Calculated properties

Task: estimate the DD-RSH-CAM with spin-orbit coupling result for lithium actinium indium selenide (Li2AcInSe4) (I-42m).
Answer: calculated band gap 3.14 eV

Task: estimate the r2SCAN+rVV10 result for LiCa2ICl3F (P-1).
Answer: calculated band gap 5.45 eV

Task: estimate the r2SCAN+U result for Cu3MoO4 (P-1).
Answer: calculated band gap 0.52 eV

Task: estimate the HSE06 hybrid DFT result for Cd6Si2As5I5 (C2).
Answer: calculated band gap 1.83 eV

Task: estimate the HSE06 hybrid DFT result for W3SeS5 (Cc).
Answer: calculated band gap 1.54 eV

Q: What does HSE06+D3 give for tin sulfide (SnS2) (R-3m)?
A: The calculated band gap is 2.16 eV.
In experiments on SnS2 (P-3m1), the band gap is 2.2 eV (n-type).

Q: What does HSE06 hybrid DFT give for Cd2TeS (P3m1)?
A: The calculated band gap is 0.89 eV.

Task: estimate the HSE06 hybrid DFT result for ZnSiN2 (P-42c).
Answer: calculated band gap 4.14 eV